DFT results

Q: What does Stillinger-Weber (force field) give for Zn₈Se₄TeS₃ (R3m)?
A: The arithmetic mean of the Voigt and Reuss shear moduli is 33.05 GPa, the Young's modulus (Voigt–Reuss–Hill average) is 86.80 GPa, the elastic stiffness constant C11 is 117.3 GPa, the elastic stiffness constant C12 is 53.63 GPa, the elastic stiffness constant C13 is 54.27 GPa and the elastic stiffness constant C33 is 140.8 GPa.